r2SCAN+rVV10 with PBEsol's Born charges and ε∞ gives TiO₂ in the anatase structure ((001) film strained 50% of the way to the lattice of CaRuO3, space group I41/amd, the ideal anatase cell's axes a ≤ b, single domain at 0 K and fixed strain) (remark: this method missed its lab check) an out-of-plane dielectric constant between fields of ±1 MV/cm of 27.6, an out-of-plane induced polarization at 1 MV/cm of 2.35 μC cm⁻² and an out-of-plane energy storage density at 1 MV/cm of 1.18 J/cm³.

r2SCAN+rVV10 gives the reaction [CH2O]* + Mo(cht)(CO)3 → [CH2O]Mo(cht)(CO)2* + CO (Mo(cht)(CO)3 = tricarbonyl(cycloheptatriene)molybdenum) at a full inhibitor layer of trimethoxy(propyl)silane (bound by Si(nPr)(OMe)3 → SiC5H13O2* + CH2O* + ½ H2; 2.0 per nm²) on bare (110) face of tungsten (cell footprint 1.48 nm²) (remark: not checked against measurements; the separated products may be too high) an overall energy change of reaction from isolated reactants to isolated products of 1.33 eV.

r2SCAN + Landauer transport predicts that C at the asymmetric 86° grain boundary (8 -9 1 5)/(4 -3 -1 -15) in hcp Ru (lowest arrangement found, 3.86 solute atoms per nm²) (remark: this method missed its lab check on pure metals' clean boundaries; the solute changed the boundary's structure) has an additional specific resistance due to the solute of -0.019 fΩ m², an area-specific resistance of 0.795 fΩ m², a ⟨R⟩ for electrons impinging from the (8 9̄ 1 5) grain of 53.6 %, a ⟨R⟩ for electrons impinging from the (4 3̄ 1̄ 1̄5) grain of 59.6 % and a Landauer conductance per unit area of 0.7118 ×10¹⁵ S/m².

CCSD(T)//ωB97X-D3(BJ) predicts that the gas-phase DEA reaction RuOBr₂ + e⁻ → RuOBr + Br⁻ (remark: not checked against measurements; some of this molecule's thresholds have a large triples correction; a ground state's spin is unsure; spin-contaminated) has a thermodynamic threshold (T = 0 K) of -0.16 eV.